The reaction 1/2 H2(g) → H(surface) on rearranged bare β-Ga₂O₃(010) after hydrogen adsorption to a coverage of 20.4 nm⁻² (1.37 nm² cell) was studied in rev-vdW-DF2//r²SCAN+rVV10 (remark: not checked against measurements; a rebuilt layer, which a real surface needn't reach), where its avg. reaction energy, initial coverage 14.6 nm⁻², final coverage as stated equals 0.18 eV. Within r²SCAN+rVV10, the reaction O(surface) + 2 HF(g) → 2 F(surface) + H2O(g) on initially bare α-Al₂O₃(1-102) with 6.6 × 10¹⁴ O atoms/cm² each replaced by 2 F (1.22 nm² cell) (remark: not checked against measurements; a rebuilt layer, which a real surface needn't reach) is found to have an average reaction energy from zero to this coverage of -2.25 eV and an avg. reaction energy, initial coverage 4.1 nm⁻², final coverage as stated of -2.16 eV. The reaction 1/2 H2(g) → H(surface) on initially bare Au(100), after adsorbing 23.8 H per nm² (1.34 nm² cell) was studied in r²SCAN+rVV10 (remark: this method missed its lab check; a rebuilt layer, which a real surface needn't reach), where its average reaction energy from zero to this coverage equals 0.25 eV and its avg. reaction energy, initial coverage 17.8 nm⁻², final coverage as stated equals 0.48 eV. The reaction O(surface) + H2S(g) → S(surface) + H2O(g) on initially bare tetragonal SrTiO3(001), TiO2-ended, after replacing 5.0 O per nm² by S (1.21 nm² cell) was studied in HSE06//r²SCAN+rVV10 (remark: not checked against measurements; a rebuilt layer, which a real surface needn't reach), where its average reaction energy from zero to this coverage equals -0.19 eV and its avg. reaction energy, initial coverage 2.5 nm⁻², final coverage as stated equals 0.32 eV. The reaction F(g) → F(surface) on bare Nb(110) following fluorine adsorption, 26.1 × 10¹⁴ cm⁻² F added (0.92 nm² cell) was studied in RPBE//r²SCAN+rVV10 (remark: r2SCAN+rVV10 missed its lab check; a rebuilt layer, which a real surface needn't reach), where its average reaction energy from zero to this coverage equals -4.83 eV. The reaction HCl(g) → HCl(surface, split or whole) on germanium (110) surface, fully hydrogen-terminated with one H per top Ge atom, after adsorbing 2.2 HCl per nm² (1.36 nm² cell) was studied in (RPA+rSE)@PBEsol//r²SCAN+rVV10 (remark: r2SCAN+rVV10 missed its lab check on metals; a rebuilt layer, which a real surface needn't reach), where its average reaction energy from zero to this coverage equals -0.37 eV. The reaction 1/2 H2(g) → H(surface) on rutile SnO₂ (110), bare to start, with adsorbed H at 1.6 per nm² (1.29 nm² cell) was studied in HSE06//r²SCAN+rVV10 (remark: not checked against measurements; electrons probably enter the slab's conduction band, so it's sensitive to the cell and method; sensitive to the slab's thickness), where its average reaction energy from zero to this coverage equals -0.99 eV. Within r²SCAN+rVV10, the reaction OH(surface) + 1/2 Cl2(g) → Cl(surface) + 1/2 O2(g) + 1/2 H2(g) on GaN (10-10) slab with every top Ga bonded to one OH and every top N to one H, after swapping 4.1 OH/nm² for Cl (0.99 nm² cell) (remark: not checked against measurements) is found to have an average reaction energy from zero to this coverage of 1.03 eV. The reaction HBr(g) → Br(surface) + 1/2 H2(g) on initially bare Rh(111), after adsorbing 16.1 Br per nm² (0.75 nm² cell) was studied in RPBE//r²SCAN+rVV10 (remark: r2SCAN+rVV10 missed its lab check; a rebuilt layer, which a real surface needn't reach; r2SCAN+rVV10's magnetism here may be an artefact), where its average reaction energy from zero to this coverage equals -0.10 eV. Within HSE06//r²SCAN+rVV10, the reaction HF(g) → HF(surface, split or whole) on (001)-oriented anatase-phase TiO₂ with HF adsorbed on its previously bare surface at an areal density of 5.5 nm⁻² (1.28 nm² cell) (remark: not checked against measurements; a rebuilt layer, which a real surface needn't reach; the starting surface has a lower form) is found to have an average reaction energy from zero to this coverage of -1.63 eV and an avg. reaction energy, initial coverage 3.1 nm⁻², final coverage as stated of -0.97 eV. Within RPBE//r²SCAN+rVV10, the reaction H(surface) + HF(g) → F(surface) + H2(g) on 4H-SiC(000-1), with one H on each top C atom, after replacing 12.2 H per nm² by F (0.98 nm² cell) (remark: r2SCAN+rVV10 missed its lab check on metals; a rebuilt layer, which a real surface needn't reach; on the hexagonally stacked one of this polytype's two terraces) is found to have an average reaction energy from zero to this coverage of 0.14 eV and an avg. reaction energy, initial coverage 9.2 nm⁻², final coverage as stated of -0.94 eV. Within RPBE//r²SCAN+rVV10, the reaction HBr(g) → Br(surface) + 1/2 H2(g) on bare Ir(100) following bromine adsorption, 3.4 × 10¹⁴ cm⁻² Br added (1.18 nm² cell) (remark: r2SCAN+rVV10 missed its lab check) is found to have an average reaction energy from zero to this coverage of -1.01 eV. The reaction O(surface) + H2S(g) → S(surface) + H2O(g) on initially bare α-MoO3(010), after replacing 1.5 O per nm² by S (1.29 nm² cell) was studied in RPA@PBEsol//r²SCAN+rVV10 (remark: not checked against measurements; the slab may be too thin), where its average reaction energy from zero to this coverage equals -0.22 eV. Within r²SCAN+rVV10, the reaction HCl(g) → Cl(surface) + 1/2 H2(g) on bare Ta(110) following chlorine adsorption, 19.6 × 10¹⁴ cm⁻² Cl added (0.92 nm² cell) (remark: this method missed its lab check; a rebuilt layer, which a real surface needn't reach) is found to have an average reaction energy from zero to this coverage of -1.37 eV. The reaction 1/2 N2(g) → N(surface) on restructured form of adsorbate-free C54-TiSi₂(001) after adsorbing 15.3 N per nm² (1.57 nm² cell) was studied in r²SCAN+rVV10 (remark: not checked against measurements; a rebuilt layer, which a real surface needn't reach), where its average reaction energy from zero to this coverage equals -1.72 eV and its avg. reaction energy, initial coverage 11.5 nm⁻², final coverage as stated equals -1.77 eV. The reaction I(g) → I(surface) on bare Ru(10-10) following iodine adsorption, 2.2 × 10¹⁴ cm⁻² I added (0.92 nm² cell) was studied in RPBE//r²SCAN+rVV10 (remark: r2SCAN+rVV10 missed its lab check; r2SCAN+rVV10's magnetism here may be an artefact), where its average reaction energy from zero to this coverage equals -2.89 eV.